Relaxed structures from a DFT study of Zn on Si's site at the 30° Shockley partial in Si (Fd-3m)

They can include metastable forms and reference structures, such as a clean host or a free molecule. Learned potentials proposed many of the starting structures, and made any amorphous part.

The defect in the dipole's cell (Si575Zn), relaxed in r2SCAN:
576
Lattice="20.5541 -18.8822 0.9265 19.5229 18.8822 -0.7957 0 0 15.3992" pbc="T T T"
Si 11.994 9.027 -0.31
Si 27.567 9.822 -0.272
Si 25.378 6.674 -0.18
Si 25.361 9.022 -0.188
Si 14.234 9.806 -0.198
Si 14.262 12.173 -0.176
Si 16.549 3.531 -0.082
Si 23.219 3.533 -0.07
Si 16.499 5.887 -0.148
Si 23.168 5.885 -0.126
Si 18.724 6.667 -0.122
Si 18.706 9.024 -0.137
Si 20.93 9.807 -0.135
Si 20.94 12.164 -0.106
Si 16.503 12.951 -0.114
Si 23.159 12.95 -0.134
Si 23.195 15.306 -0.068
Si 21.013 2.741 -0.043
Si 16.562 15.311 -0.042
Si 18.803 16.106 -0.019
Si 12.379 -0.412 0.142
Si 18.914 -0.399 0.085
Si 14.551 0.388 0.071
Si 21.118 0.387 0.067
Si 12.423 -2.78 0.267
Si 25.753 -2.75 0.276
Si 28.093 -6.662 0.422
Si 10.289 -6.036 0.432
Si 10.285 -3.727 0.435
Si 30.339 -5.88 0.545
Si 30.364 -3.507 0.513
Si 8.049 -6.728 0.551
Si 5.878 -2.773 0.668
Si 32.616 -2.735 0.843
Si 5.952 -0.392 0.847
Si 3.788 0.41 0.936
Si 39.543 -0.407 1.058
Si 37.348 0.394 1.105
Si 4.062 2.765 1.16
Si 6.331 3.53 1.243
Si 32.804 -0.386 1.264
Si 6.375 5.895 1.322
Si 33.104 3.599 1.417
Si 33.127 5.938 1.468
Si 8.624 6.646 1.524
Si 30.896 2.857 1.626
Si 28.698 6.702 1.59
Si 28.687 9.044 1.62
Si 10.881 9.823 1.598
Si 9.186 -0.625 1.717
Si 10.949 2.694 1.683
Si 13.136 5.878 1.686
Si 26.501 5.886 1.725
Si 15.358 9.027 1.741
Si 24.252 9.801 1.746
Si 13.173 3.515 1.766
Si 26.54 3.526 1.766
Si 19.84 5.881 1.812
Si 15.367 6.666 1.762
Si 22.056 6.666 1.8
Si 22.036 9.018 1.786
Si 17.59 9.808 1.785
Si 17.609 12.168 1.813
Si 24.254 12.15 1.772
Si 19.838 12.954 1.828
Si 28.799 -0.396 1.928
Si 17.677 2.742 1.866
Si 24.336 2.746 1.857
Si 19.893 3.526 1.871
Si 19.889 15.311 1.898
Si 22.114 16.109 1.88
Si 15.596 -0.402 2.045
Si 22.239 -0.404 2.001
Si 11.246 0.367 2.039
Si 17.801 0.39 2.008
Si 24.427 0.393 1.985
Si 17.955 -16.119 2.084
Si 20.182 -15.321 2.071
Si 20.235 -12.964 2.147
Si 20.177 -3.539 2.12
Si 15.726 -2.756 2.131
Si 22.393 -2.756 2.13
Si 15.816 -12.163 2.197
Si 22.466 -12.18 2.167
Si 15.819 -9.813 2.225
Si 22.484 -9.82 2.199
Si 18.035 -9.029 2.191
Si 18.014 -6.677 2.181
Si 24.708 -6.68 2.232
Si 13.57 -5.909 2.241
Si 20.231 -5.893 2.175
Si 13.528 -3.555 2.193
Si 26.902 -3.531 2.24
Si 30.866 0.597 2.24
Si 11.386 -9.072 2.34
Si 24.717 -9.042 2.25
Si 26.939 -5.894 2.317
Si 9.171 -2.885 2.327
Si 29.128 -2.713 2.329
Si 29.201 -9.854 2.413
Si 11.375 -6.732 2.366
Si 31.463 -6.685 2.494
Si 6.943 -5.956 2.495
Si 6.962 -3.617 2.543
Si 33.707 -5.914 2.67
Si 33.759 -3.55 2.747
Si 7.256 0.366 2.696
Si 36.021 -2.778 2.82
Si 2.715 -0.404 2.853
Si 0.524 0.399 2.902
Si 36.284 -0.421 3.027
Si 34.116 0.379 3.107
Si 7.476 2.706 3.152
Si 34.194 2.76 3.292
Si 32.024 6.712 3.412
Si 9.746 3.432 3.54
Si 29.785 3.709 3.517
Si 9.752 5.824 3.483
Si 29.784 6.019 3.529
Si 11.996 9.021 3.549
Si 11.989 6.642 3.588
Si 27.582 9.808 3.573
Si 14.316 2.735 3.733
Si 27.647 2.761 3.695
Si 16.493 5.882 3.704
Si 23.178 5.885 3.722
Si 18.719 6.665 3.729
Si 25.39 6.671 3.66
Si 18.706 9.022 3.712
Si 25.368 9.023 3.656
Si 14.234 9.808 3.656
Si 20.929 9.809 3.714
Si 14.259 12.177 3.681
Si 20.946 12.166 3.741
Si 16.5 12.951 3.743
Si 23.167 12.955 3.712
Si 27.688 0.392 3.837
Si 21.02 2.742 3.806
Si 16.542 3.524 3.771
Si 23.226 3.532 3.779
Si 16.555 15.311 3.818
Si 23.216 15.312 3.776
Si 18.793 16.106 3.838
Si 18.942 -0.398 3.932
Si 25.515 -0.402 3.933
Si 21.139 0.389 3.919
Si 21.271 -16.115 3.989
Si 16.878 -15.317 4.034
Si 23.514 -15.321 4.018
Si 19.056 -2.751 4.035
Si 12.227 -0.43 4.049
Si 14.441 0.385 3.954
Si 16.914 -12.96 4.104
Si 23.573 -12.962 4.095
Si 19.133 -12.174 4.081
Si 19.144 -9.817 4.113
Si 21.367 -9.034 4.121
Si 21.35 -6.678 4.109
Si 16.903 -5.894 4.107
Si 23.575 -5.899 4.141
Si 16.849 -3.542 4.056
Si 23.524 -3.543 4.079
Si 12.417 -2.776 4.124
Si 25.743 -2.749 4.126
Si 25.816 -12.187 4.164
Si 12.507 -9.838 4.237
Si 25.843 -9.82 4.189
Si 14.712 -9.032 4.16
Si 14.693 -6.682 4.155
Si 28.084 -9.041 4.309
Si 28.094 -6.661 4.266
Si 10.246 -5.917 4.288
Si 10.227 -3.556 4.298
Si 30.346 -3.456 4.312
Si 8.047 -6.727 4.4
Si 30.334 -5.845 4.366
Si 5.92 -2.791 4.511
Si 6.131 -0.429 4.634
Si 32.634 -2.739 4.66
Si 3.923 0.393 4.74
Si 30.928 0.604 4.7
Si 39.496 -0.408 4.947
Si 32.984 -0.405 5.006
Si 37.305 0.396 5.005
Si 4.081 2.757 5
Si 6.344 3.521 5.077
Si 33.13 3.611 5.237
Si 6.384 5.889 5.163
Si 30.929 2.861 5.346
Si 33.138 5.948 5.313
Si 8.63 6.647 5.369
Si 10.875 9.844 5.441
Si 10.921 2.68 5.549
Si 13.127 5.866 5.542
Si 28.693 6.727 5.489
Si 28.687 9.062 5.494
Si 13.158 3.498 5.622
Si 26.538 3.549 5.62
Si 26.497 5.902 5.582
Si 15.361 6.658 5.613
Si 22.058 6.667 5.646
Si 15.357 9.02 5.589
Si 22.036 9.019 5.634
Si 17.59 9.803 5.635
Si 24.25 9.803 5.589
Si 24.249 12.15 5.623
Si 28.984 -0.361 5.687
Si 17.682 2.744 5.714
Si 24.341 2.747 5.709
Si 19.896 3.528 5.719
Si 19.843 5.883 5.66
Si 17.614 12.162 5.661
Si 19.843 12.952 5.675
Si 19.899 15.31 5.742
Si 22.125 16.108 5.722
Si 17.827 0.392 5.839
Si 17.953 -16.117 5.944
Si 20.181 -15.318 5.929
Si 15.631 -0.401 5.855
Si 22.243 -0.402 5.867
Si 24.436 0.393 5.85
Si 20.234 -12.96 6
Si 15.824 -12.156 6.043
Si 22.464 -12.172 6.02
Si 22.487 -9.813 6.05
Si 18.038 -9.025 6.043
Si 18.015 -6.673 6.036
Si 20.232 -5.891 6.028
Si 13.536 -3.556 6.043
Si 20.177 -3.536 5.974
Si 15.734 -2.755 5.975
Si 22.393 -2.754 5.985
Si 11.089 0.348 5.989
Si 15.823 -9.807 6.076
Si 24.721 -9.032 6.102
Si 24.717 -6.668 6.081
Si 13.578 -5.909 6.084
Si 26.92 -3.508 6.083
Si 11.388 -9.068 6.167
Si 11.38 -6.731 6.168
Si 26.952 -5.877 6.161
Si 29.157 -2.688 6.158
Si 29.202 -9.852 6.261
Si 31.446 -6.654 6.334
Si 6.938 -5.96 6.349
Si 9.145 -2.874 6.304
Si 6.945 -3.623 6.422
Si 33.695 -5.902 6.523
Si 33.737 -3.535 6.602
Si 7.09 0.395 6.65
Si 35.999 -2.768 6.675
Si 2.779 -0.404 6.652
Si 0.587 0.4 6.713
Si 36.168 -0.403 6.915
Si 9.14 -0.622 6.96
Si 33.967 0.421 7.005
Si 7.446 2.725 7.022
Si 34.161 2.784 7.147
Si 29.845 3.561 7.343
Si 9.744 5.832 7.337
Si 32.03 6.719 7.26
Si 9.73 3.443 7.396
Si 29.828 5.917 7.367
Si 11.983 6.65 7.436
Si 11.992 9.031 7.391
Si 27.568 9.826 7.427
Si 27.659 2.773 7.535
Si 25.375 6.689 7.504
Si 25.358 9.032 7.503
Si 14.234 9.807 7.501
Si 14.262 12.174 7.521
Si 27.843 0.426 7.62
Si 14.33 2.735 7.58
Si 16.549 3.531 7.619
Si 23.223 3.533 7.626
Si 16.499 5.887 7.553
Si 23.17 5.886 7.572
Si 18.724 6.668 7.579
Si 18.707 9.024 7.563
Si 20.931 9.808 7.565
Si 20.941 12.164 7.594
Si 23.16 12.949 7.565
Si 16.504 12.951 7.584
Si 23.195 15.306 7.632
Si 25.636 -0.389 7.744
Si 21.017 2.742 7.656
Si 16.564 15.31 7.656
Si 18.805 16.106 7.68
Si 21.288 -16.114 7.834
Si 12.378 -0.412 7.843
Si 18.924 -0.397 7.794
Si 14.549 0.388 7.774
Si 21.133 0.389 7.779
Si 16.863 -15.316 7.888
Si 23.528 -15.322 7.86
Si 23.58 -12.962 7.94
Si 19.132 -12.172 7.933
Si 16.846 -3.536 7.91
Si 23.539 -3.53 7.927
Si 19.056 -2.749 7.889
Si 16.909 -12.958 7.955
Si 25.823 -12.19 8.009
Si 19.147 -9.814 7.964
Si 25.846 -9.82 8.037
Si 14.709 -9.031 8.011
Si 21.372 -9.029 7.972
Si 14.686 -6.681 8.008
Si 21.36 -6.671 7.959
Si 16.897 -5.89 7.96
Si 23.586 -5.889 7.991
Si 12.424 -2.779 7.967
Si 25.765 -2.739 7.972
Si 12.495 -9.817 8.088
Si 28.092 -6.653 8.118
Si 10.29 -6.035 8.132
Si 10.285 -3.727 8.135
Si 28.085 -9.035 8.158
Si 30.326 -5.826 8.221
Si 30.329 -3.43 8.176
Si 8.05 -6.726 8.251
Si 5.879 -2.774 8.368
Si 32.609 -2.722 8.526
Si 5.951 -0.392 8.547
Si 3.786 0.411 8.638
Si 39.556 -0.407 8.759
Si 37.367 0.397 8.805
Si 32.855 -0.38 8.933
Si 4.062 2.766 8.861
Si 6.331 3.532 8.944
Si 6.376 5.898 9.022
Si 33.121 3.615 9.113
Si 33.138 5.952 9.166
Si 8.625 6.652 9.224
Si 30.907 2.901 9.306
Si 28.702 6.721 9.296
Si 28.69 9.058 9.324
Si 10.876 9.846 9.289
Si 9.184 -0.625 9.416
Si 10.948 2.694 9.383
Si 26.528 3.59 9.44
Si 13.135 5.879 9.385
Si 26.495 5.929 9.414
Si 15.358 9.029 9.44
Si 24.253 9.801 9.446
Si 13.172 3.516 9.465
Si 19.841 5.882 9.512
Si 15.366 6.667 9.462
Si 22.058 6.667 9.498
Si 22.037 9.019 9.486
Si 17.59 9.809 9.484
Si 24.255 12.149 9.473
Si 17.608 12.168 9.513
Si 19.838 12.954 9.528
Si 28.839 -0.343 9.628
Si 17.679 2.743 9.566
Si 24.349 2.754 9.551
Si 19.895 3.527 9.57
Si 19.889 15.311 9.599
Si 22.114 16.107 9.581
Si 15.597 -0.401 9.745
Si 22.301 -0.393 9.7
Si 11.244 0.367 9.739
Si 17.802 0.391 9.709
Si 24.519 0.403 9.674
Si 17.962 -16.116 9.786
Si 20.188 -15.318 9.773
Si 20.239 -12.96 9.848
Si 20.193 -3.529 9.823
Si 15.728 -2.754 9.832
Si 22.415 -2.745 9.836
Si 30.921 0.632 9.837
Si 15.825 -12.153 9.896
Si 22.469 -12.174 9.868
Si 15.826 -9.804 9.925
Si 22.49 -9.814 9.9
Si 18.042 -9.022 9.892
Si 18.023 -6.668 9.882
Si 24.718 -6.668 9.933
Si 13.573 -5.905 9.941
Si 20.242 -5.884 9.876
Si 13.529 -3.552 9.893
Si 26.918 -3.508 9.941
Si 11.39 -9.064 10.042
Si 24.722 -9.032 9.95
Si 26.949 -5.875 10.016
Si 9.171 -2.885 10.027
Si 29.135 -2.671 10.039
Si 29.201 -9.845 10.112
Si 11.377 -6.726 10.068
Si 31.452 -6.65 10.179
Si 6.944 -5.957 10.196
Si 6.962 -3.618 10.244
Si 33.705 -5.908 10.362
Si 33.754 -3.546 10.433
Si 7.255 0.366 10.396
Si 36.019 -2.776 10.514
Si 2.715 -0.405 10.556
Si 0.524 0.4 10.607
Si 36.299 -0.421 10.723
Si 34.133 0.375 10.797
Si 7.476 2.707 10.851
Si 34.194 2.754 10.988
Si 32.032 6.72 11.112
Si 9.746 3.434 11.239
Si 29.799 3.725 11.216
Si 9.752 5.826 11.181
Si 29.795 6.032 11.233
Si 11.993 9.03 11.239
Si 11.987 6.649 11.283
Si 27.582 9.809 11.278
Si 14.316 2.735 11.431
Si 27.628 2.86 11.363
Si 16.494 5.883 11.402
Si 23.179 5.887 11.42
Si 18.72 6.666 11.428
Si 25.39 6.677 11.365
Si 18.706 9.023 11.411
Si 25.367 9.026 11.361
Si 14.232 9.813 11.353
Si 20.93 9.808 11.414
Si 14.255 12.181 11.378
Si 20.946 12.166 11.441
Si 16.497 12.953 11.441
Si 23.168 12.952 11.413
Si 27.772 0.546 11.521
Si 21.025 2.744 11.503
Si 16.542 3.525 11.47
Si 23.231 3.534 11.475
Si 16.55 15.312 11.516
Si 23.216 15.31 11.477
Si 18.789 16.106 11.537
Si 18.957 -0.395 11.624
Si 21.161 0.391 11.605
Si 21.273 -16.114 11.691
Si 16.877 -15.317 11.733
Si 23.516 -15.319 11.72
Si 19.061 -2.749 11.733
Si 12.225 -0.429 11.748
Si 25.612 -0.361 11.659
Si 14.438 0.385 11.652
Si 16.915 -12.96 11.804
Si 23.575 -12.959 11.796
Si 19.136 -12.17 11.782
Si 19.149 -9.811 11.814
Si 21.374 -9.025 11.821
Si 21.363 -6.665 11.81
Si 16.906 -5.891 11.807
Si 23.592 -5.879 11.843
Si 16.852 -3.539 11.756
Si 23.56 -3.517 11.786
Si 12.416 -2.775 11.824
Si 25.794 -2.715 11.842
Si 25.818 -12.183 11.864
Si 12.512 -9.831 11.938
Si 25.847 -9.813 11.889
Si 14.716 -9.027 11.86
Si 14.696 -6.679 11.855
Si 28.086 -9.029 12.011
Si 28.101 -6.644 11.969
Si 10.246 -5.916 11.99
Si 10.226 -3.555 11.999
Si 30.347 -3.424 12.042
Si 8.047 -6.727 12.103
Si 30.337 -5.823 12.07
Si 5.919 -2.792 12.211
Si 30.924 0.545 12.238
Si 6.131 -0.429 12.334
Si 32.644 -2.749 12.355
Si 3.923 0.392 12.442
Si 32.978 -0.415 12.683
Si 39.489 -0.407 12.651
Si 37.295 0.395 12.712
Si 4.082 2.757 12.7
Si 6.345 3.521 12.777
Si 33.103 3.574 12.932
Si 6.384 5.89 12.862
Si 30.894 2.785 13.033
Si 33.121 5.922 13.012
Si 8.63 6.647 13.068
Si 10.877 9.841 13.138
Si 10.921 2.68 13.247
Si 13.126 5.868 13.238
Si 28.696 6.716 13.196
Si 28.688 9.054 13.198
Si 13.157 3.5 13.319
Si 26.534 3.553 13.333
Si 26.495 5.904 13.291
Si 15.36 6.659 13.311
Si 22.059 6.666 13.345
Si 15.356 9.022 13.288
Si 22.036 9.018 13.334
Si 17.589 9.804 13.333
Si 24.252 9.799 13.296
Si 24.25 12.147 13.326
Zn 28.999 -0.351 13.421
Si 17.682 2.745 13.412
Si 24.337 2.752 13.411
Si 19.897 3.528 13.417
Si 19.843 5.882 13.358
Si 17.612 12.163 13.36
Si 19.841 12.952 13.374
Si 19.896 15.31 13.441
Si 22.123 16.108 13.421
Si 15.632 -0.401 13.549
Si 17.827 0.392 13.528
Si 24.444 0.398 13.545
Si 17.949 -16.117 13.645
Si 20.179 -15.317 13.63
Si 22.248 -0.4 13.559
Si 20.235 -12.958 13.7
Si 15.813 -12.171 13.742
Si 22.467 -12.168 13.72
Si 22.492 -9.806 13.75
Si 18.034 -9.031 13.743
Si 18.013 -6.676 13.734
Si 20.232 -5.892 13.726
Si 13.535 -3.557 13.741
Si 20.179 -3.537 13.671
Si 15.732 -2.755 13.672
Si 22.397 -2.752 13.682
Si 11.089 0.348 13.688
Si 15.816 -9.818 13.775
Si 24.729 -9.021 13.801
Si 24.732 -6.651 13.783
Si 13.577 -5.91 13.784
Si 26.98 -3.461 13.807
Si 11.388 -9.07 13.868
Si 11.38 -6.733 13.869
Si 26.972 -5.849 13.869
Si 29.202 -9.851 13.959
Si 31.449 -6.658 14.032
Si 9.145 -2.874 14.004
Si 29.257 -2.689 13.966
Si 6.937 -5.96 14.051
Si 6.944 -3.622 14.122
Si 33.695 -5.903 14.226
Si 33.737 -3.537 14.306
Si 7.091 0.394 14.349
Si 35.996 -2.769 14.376
Si 2.776 -0.404 14.353
Si 0.582 0.398 14.415
Si 36.134 -0.402 14.617
Si 9.142 -0.622 14.66
Si 33.916 0.411 14.715
Si 7.447 2.725 14.721
Si 34.143 2.771 14.848
Si 29.832 3.495 15.047
Si 9.745 5.83 15.035
Si 32.019 6.698 14.959
Si 9.731 3.442 15.095
Si 29.822 5.87 15.067
Si 11.984 6.647 15.134
Si 27.64 2.711 15.234
Si 27.745 0.344 15.332
Si 14.33 2.736 15.277
Si 21.286 -16.115 15.533
Si 25.555 -0.399 15.488
Si 16.849 -15.324 15.586
Si 23.526 -15.323 15.559
Si 23.579 -12.963 15.638
Si 19.126 -12.177 15.632
Si 16.841 -3.54 15.607
Si 23.53 -3.541 15.625
Si 19.05 -2.752 15.584
Si 16.902 -12.966 15.655
Si 25.822 -12.193 15.707
Si 19.143 -9.82 15.663
Si 25.845 -9.823 15.736
Si 14.703 -9.041 15.71
Si 21.368 -9.035 15.671
Si 14.681 -6.689 15.706
Si 21.353 -6.678 15.657
Si 16.892 -5.895 15.658
Si 23.58 -5.897 15.689
Si 12.489 -9.833 15.786
Si 28.083 -9.044 15.858
